DFT results

Formula  Symmetry  System  Functional  Remark  Result
Ba1 La2 Pt1  R3m, No. 160  -  HSE12s  -  electronic density of states near the Fermi level (within about 0.2 eV) 1.093 states/eV per atom; average electron speed at the Fermi level 1.946 10⁵ m/s
Cd1 Pb6 Te7  I4/mmm, No. 139  -  PBEsol  -  lowest optical phonon frequency at Γ (imaginary shown as negative) -41.97 cm⁻¹
Co3 Fe2 Mn1  P4/mmm, No. 123  (110)-plane biaxial strain: -2.4%  PBEsol  -  lowest optical phonon frequency at Γ (imaginary shown as negative) 150.6 cm⁻¹
Cr1 Ti7  Cmmm, No. 65  -  HSE06  -  ΔHf 0.17 eV/atom
S2 Se1 Sn2 Te1  P3m1, No. 156  [1-100] axis strained uniaxially by +0.5%  r2SCAN+D3(BJ)  -  average volume per atom 26.0 Å³/atom
Au1 Br2 Cl4 Fr2 Sc1  I4/mmm, No. 139  -  r2SCAN  -  average volume per atom 33.1 Å³/atom
Cd2Ag3  Immm  -  AM05  -  electronic density of states near the Fermi level (within about 0.2 eV) 0.270 states/eV per atom
Cu2 Lu2 S3 Se3 Sr2  Cm, No. 8  [010] axis strained uniaxially by -1.5%  PBEsol  doubtful  ε(0) 15.6
Cd3 Se7 Zn4  R3m, No. 160  (0001)-plane biaxial strain: -1%  HSE06  -  unit-cell parameter a 4.114 Å; unit-cell parameter c 72.36 Å; mass density 5.409 g/cm³; average nearest-neighbor distance 2.509 Å; minimum distance from Cd to its nearest neighbors 2.603 Å; maximum first-shell Cd–neighbour separation r_max 2.645 Å
Al1 As5 Ga3 In1  Imm2, No. 44  -  optB88-vdW  doubtful: it includes the strain energy of another functional's geometry  ΔHf -0.34 eV/atom
Al1 H1 K1 Sb1  R3m, No. 160  +2% biaxial strain parallel to (0001), zero out-of-plane strain  r2SCAN  -  lowest optical phonon frequency at Γ (imaginary shown as negative) 79.25 cm⁻¹; ⟨ε∞⟩ 6.158; long-wavelength index of refraction (isotropic average) 2.482; refractive index difference ne − no -0.676
TaAg2Cu3  P4mm  at 16 GPa  LDA  -  electronic density of states near the Fermi level (within about 0.2 eV) 0.459 states/eV per atom
Cs3RbNa2P2  P3m1  -  SCAN  -  average volume per atom 37.3 Å³/atom
K2 S3 Se1 Sn1 Th1  Pm, No. 6  -  PBEsol  -  lowest optical phonon frequency at Γ (imaginary shown as negative) 39.67 cm⁻¹; ⟨ε∞⟩ 6.236; long-wavelength index of refraction (isotropic average) 2.497
Co1 Fe1 Rh1 Si1  F-43m, No. 216  -  PBEsol+SOC  -  electronic density of states near the Fermi level (within about 0.2 eV) 1.384 states/eV per atom; maximum local spin moment 2.850 μ_B; max. abs. orbital moment on a single atom 0.083 μ_B
Pt2 Sc3 Sn3  P-62m, No. 189  -  PET-OMat-S (machine-learned potential)  without LO-TO splitting  ω_max(Γ) 229 cm⁻¹
Al8 Au1 Pt3  Pm-3m, No. 221  -  r2SCAN  doubtful  energy of mixing ΔE_mix (reference states: AuAl2 and PtAl2, both in space group Fm-3m) -2.355 meV atom⁻¹
Al9 Nb2 Ti1  Fmmm, No. 69  -  PBEsol  -  average volume per atom 15.6 Å³/atom
In1 Pt6 Si1  P4/mmm, No. 123  -  SevenNet-0 (machine-learned potential)  -  elastic constant C44 38.20 GPa; Poisson's ratio νH in the Hill approximation 0.439; polycrystalline longitudinal sound velocity 3.899 km/s; shear sound speed (polycrystalline) 1.291 km/s; elastic-constant Debye temperature TD 174.5 K
Ge2 Nb1 Ta1 Zr2  Immm, No. 71  -  r2SCAN+SOC  -  electronic density of states near the Fermi level (within about 0.4 eV) 0.488 states/eV per atom
AuBiTe2  R-3m  -  rev-vdW-DF2  -  elastic constant C13 51.14 GPa; elastic constant C33 75.38 GPa; elastic constant C44 25.37 GPa; Poisson's ratio νH in the Hill approximation 0.364; polycrystalline longitudinal sound velocity 2.982 km/s; shear sound speed (polycrystalline) 1.377 km/s
In3Ga2P2Sb3  R3m  +1% uniaxial strain along [0001]  r2SCAN  -  average lateral strain -0.226 %
Al1 Rh3  Pm-3m, No. 221  constrained to the Rh3Ga lattice  r2SCAN  -  e-ph coupling constant 0.443; electronic mean free path at T = 300 K 4.537 nm
antiperovskite Ni3ZnC  -  +1.6% biaxial strain parallel to (001), zero out-of-plane strain  HSE06  -  theoretical band-gap energy 0.00 eV